Calculated properties

Crystal, Symmetry, Case, Functional, Remark, Surface formation energy [J m⁻²]
GaBN2(11-20), "P3m1, no. 156", film 4.3 angstroms in thickness, PET-OMat-S (machine-learned potential), -, 0.93
CrSi, P213, "(001) surface, 4.5 Å film", DFT-r2SCAN, doubtful: it includes the strain energy of another functional's geometry, 1.86
rocksalt yttrium antimonide(001), -, film 9.2 angstroms in thickness, DFT-PBEsol, -, 0.65
CoRu(110), "P4/mmm, no. 123", film 3.6 angstroms in thickness, DFT-PBEsol, -, 3.11
zirconium nitride (ZrN), "P6_3/mmc, no. 194", "(10-10) surface, film 8.2 angstroms in thickness", WC, -, 2.49
L12 Fe3Pt(111), "Pm-3m, no. 221", film 4.3 angstroms in thickness, MEAM (force field), -, 2.31
half-Heusler titanium cobalt antimonide(110), -, film 6.2 angstroms in thickness, PET-OMat-S (machine-learned potential), -, 1.73
Mg2CdO3(010), "Immm, no. 71", film 9.0 angstroms in thickness, DFT-PBEsol, doubtful: it includes the strain energy of another functional's geometry, 0.80